DFT results

MgO2Zn [Pmc21, No. 26], beryllium on the zinc site (Be(Zn)), atomically ordered alloy by DFT (r2SCAN) => shortest Be–O separation, defect charge +1 1.59 angstrom, beryllium displacement from the lattice site in the +1 charge state 0.54 angstrom
rutile GeO2 [P42/mnm], vacancy of O next to interstitial H, charge +1, C2v symmetry, atom: the defect's H, with 3 Ge as neighbours by DFT (r2SCAN) (remark: the H fills the vacancy) => largest eigenvalue of the on-site force-constant matrix (all other atoms held fixed) 6.00 eV/Å², on-site force constant along the intermediate principal axis (all other atoms fixed) 3.24 eV/Å², lowest eigenvalue of the single-atom Hessian (all other atoms frozen) 3.15 eV/Å², harmonic zero-point energy difference (H minus D) 56 meV
amorphous InGaZnO_x (In/Ga/Zn molar ratio 5/1/6), Zn atom (bonded to 4 O; 3.37 Å from the defect) at an O vacancy with one H 2.6 Å away (charge -1; as H on metal; the missing O was bonded to 2 In and 2 Zn; the metals nearest to the vacant site are In at 1.6 Å, In at 1.9 Å, Zn at 2.6 Å, Zn at 2.7 Å and Zn at 2.9 Å) by DFT (r2SCAN) (remark: not checked against measurements; a learned potential made the glass; it may ionize in a larger cell; metals trap two of the electrons, and in HSE06 such forms are almost never as stable as charge +1; without the cell's charged background, about 0.2 eV higher per unit of positive charge; with the core hole its sign may differ) => initial-state contribution to the Zn 1s binding energy shift from the average over Zn atoms in the defect-free film -0.27 eV, Zn 1s binding energy shift in the initial-state approximation, relative to the same atom without the defect -0.24 eV
polar α-In2Se3-type monolayer Ga2Te3 carrying a H-MoTe2 monolayer on top, 2×2 on √3×√3 cells, rotated by 30°, the polar layer strained to fit, the polar layer's dipole towards H-MoTe2, which lies on its fourfold side by rev-vdW-DF2 (remark: not checked against measurements; rough, as the gap is nearly or fully closed) => V(top vacuum) − V(bottom vacuum) 0.689 V
hydroxyl-terminated alpha-Al2O3(0001) with 5.1 terminal and 5.1 bridging OH groups per square nanometer, N atom (bonded to 2 C, and to Al of the surface) of intact adsorbed pyridine, 0.73 nm⁻² coverage by PBEsol ΔSCF on r2SCAN+rVV10 geometries (remark: not checked against measurements; a bond of the surface opens) => N 1s core-level shift vs. N bonded to 2 C in gas-phase pyridine 1.54 eV
amorphous InGaZnO4 surface with 6.9 OH groups per nm², band of the Ga-O stretch of OH bonded to Ga (the lower in wavenumber of 2 such; one mode per cell) at the reacting site after the step O-ZrCl3* + H2O → O-ZrCl2(OH)* + HCl (earlier: ZrCl4 binds at O-H and loses Cl as HCl), cell covering 1.2 square nanometres by r2SCAN+rVV10 (remark: such values missed their lab check in r2SCAN+rVV10; one small patch, and a learned potential made the glass; other bonds also changed, which the equation doesn't show; the product may have lower forms) => harmonic vibrational frequency 636 cm-1, harmonic frequency with H replaced by D 642 cm-1
O3 adsorbed on fluorinated hexagonal La2O3(0001), with 15.0 F per nm², coverage 0.83 per nm², intact by r2SCAN+rVV10 (remark: one of several forms of this termination; the surface is metastable, as it has a lower form; a bond of the surface opens) => deformation energy of the surface 2.11 eV, adsorbate preparation energy 0.62 eV, adsorbate-surface interaction energy E_int at the adsorbed geometry -3.45 eV, non-local van der Waals contribution to the adsorption energy -0.19 eV, ΔE_ZPE on adsorption 0.03 eV, maximum harmonic frequency of the adsorbate 1193 cm-1
the gas-phase reaction CHCCHCCO → CHCCHC + CO by ωB97M-V//PBE0-D3(BJ) (remark: not checked against measurements; a species has a lower, rearranged form) => ΔH_rxn at 298 K 378.8 kJ/mol
defect complex of C_O and H near the interface of amorphous SiO2 on amorphous InGaZnO4, 6.4 Å deep in a-InGaZnO4, measured from interface 2 by hybrid DFT (HSE06) (remark: one site in one model; shallow levels aren't counted; includes a wider rearrangement of the stack; its depth differs with its charge) => lowest-formation-energy charge state with the Fermi level at the valence band edge of amorphous InGaZnO4 7 e, q at E_F = E_CBM of amorphous InGaZnO4 5 e
non-crystalline In-Ga oxide of metal composition In:Ga = 1:2, H atom (of a hydroxyl; nearest O at 0.971 and 2.31 Å; its O has Ga at 1.92 Å (which has 5 O), In at 2.10 Å (5 O)) at interstitial H (charge +1; as a hydroxyl; nearest metals Ga at 2.4 Å, In at 2.6 Å, Ga at 3.1 Å, Ga at 3.2 Å and In at 3.2 Å) by LAK on r2SCAN geometries (remark: such values missed their lab check, which had only other elements; a learned potential made the glass; includes a lasting rearrangement of the glass) => electric quadrupole coupling constant C_Q of the ²H nucleus 0.277 MHz, quadrupole asymmetry parameter η 0.12
cubic boron nitride, boron vacancy (V(B)), spin magnetic moments of 2 and 3 μB in charge states +1 and 0, respectively, metastable in charge state +1 by r2SCAN + one-dimensional multiphonon theory with HSE06 coupling (remark: may be a broken-symmetry spin state; one charge would lose its carrier to a band; such values missed their lab check badly, and real capture can be far faster) => hole capture cross-section σ_p at 300 K via direct multiphonon emission, defect charge q = 0 before capture 2.1e-19 cm²
SiI4* dissociation to SiI3* and I* on Mo/Si-terminated t-MoSi2(110) by r2SCAN+rVV10//rev-vdW-DF2 (remark: the same calculation in rev-vdW-DF2 missed its lab check; the barrier may be too low, as DFT didn't follow the whole path) => E_a from the adsorbed reactant 0.31 eV, E_TS − E(gas-phase reactant) -2.77 eV
Ag(111) (clean surface), C atom (in C2H5; bonded to 3 H and C) of the adsorbed product of the step ZnEt2 → ZnEt* + Et*, 0.87 nm⁻² coverage by PBEsol ΔSCF on r2SCAN+rVV10 geometries (remark: not checked against measurements; the product may have lower forms) => C 1s core-level shift vs. C bonded to 3 H and C in gaseous DEZ (adsorbate-free surface work function added) -1.73 eV
SiO2 on the polar faces of 4H-SiC, Si atom (bonded to 3 C at 1.86 to 1.88 Å and 1 Si at 2.18 Å; bonded to the added Si; 1.4 Å into the 4H-SiC from the interface at the C face (000-1) of 4H-SiC) at Si on C's site (charge 0; 0.4 Å into the 4H-SiC from the interface at the C face (000-1) of 4H-SiC) in a stack by HSE06 ΔSCF (remark: atoms' shifts narrowly missed their lab check; one small model of the interface; the frozen core made Si's shifts 12% too large in test molecules) => E_B(Si 2p) − ⟨E_B⟩(Si 2p inside defect-free 4H-SiC) -0.56 eV
β-PbF2(111), reaction PbBr* + F* + HBr(g) → PbBr2* + HF(g) at a top Pb atom (originally bonded to 7 F), 1.35 nm² cell by RPBE//r2SCAN+rVV10 (remark: not checked against measurements; may include a rearrangement of the surface) => energy change on ligand uptake 0.23 eV
beta-silicon nitride, vacancy–hydrogen complex (V(N)–H(i)), N site with Si coordination number 3 and average bond distance 1.74 Å, supercell moment 1 μB for charge -1, 0 μB for charge -2, metastable atomic arrangement for charge -2 by hybrid DFT (HSE06) (remark: one charge is never the lowest (negative U); such values missed their lab check) => Franck–Condon energy E_FC in final charge state -1, from the ground-state geometry of initial charge state -2 1.05 eV, HR factor, q = -1, starting at the q = -2 geometry 18, ħΩ (charge -1, -1/-2 configuration coordinate) 50 meV, Franck–Condon energy E_FC in final charge state -2, from the ground-state geometry of initial charge state -1 1.11 eV, HR factor, q = -2, starting at the q = -1 geometry 18, ħΩ (charge -2, -1/-2 configuration coordinate) 54 meV